We ran PBEsol on AgFeBr₂I₂ in C2 and found that its atomic volume is 34.0 A^3/atom. When La₂Se₂HF in P6̄m2 is calculated with LDA, the atomic volume is 19.3 A^3/atom.